Simulation summary

r2SCAN ΔSCF on r2SCAN+rVV10 geometries gives a Cl atom (bonded to Si, and to Ir of the surface; one of 3 alike) of intact adsorbed SiCl4 on adsorbate-free Ir(111) (surface coverage 0.98 nm⁻²) (remark: not checked against measurements; at best metastable, as a reacted form is lower) a core-level Cl 2p3/2 binding-energy shift (relative to Cl bonded to Si in gaseous SiCl4, after adding the adsorbate-free surface's work function) of -2.82 eV, an initial-state part of the Cl 2p3/2 shift (relative to Cl bonded to Si in gaseous SiCl4, after adding the adsorbate-free surface's work function) of 0.47 eV and a final-state (screening) part of the Cl 2p3/2 shift (relative to Cl bonded to Si in gaseous SiCl4, after adding the adsorbate-free surface's work function) of -3.29 eV.
r2SCAN meta-GGA gives an O atom (bonded to 1 In and 3 Ga; to 2 In and 2 Ga without the defect; 2.14 Å from the defect) at an O vacancy (charge +2; the missing O was bonded to 1 In and 2 Ga; nearest metals In at 1.8 Å, Ga at 1.9 Å, Ga at 2.2 Å, Ga at 3.5 Å and Zn at 3.7 Å) in amorphous In-Ga-Zn-O (In:Ga:Zn = 1:2:1) (remark: not checked against measurements; a learned potential made the glass; includes a lasting rearrangement of the glass; without the cell's charged background, about 0.2 eV higher per unit of positive charge; with the core hole its sign may differ) an initial-state O 1s binding-energy shift (relative to its element's mean in the defect-free film) of 0.24 eV and an initial-state O 1s binding-energy shift (relative to the same atom without the defect) of 0.36 eV.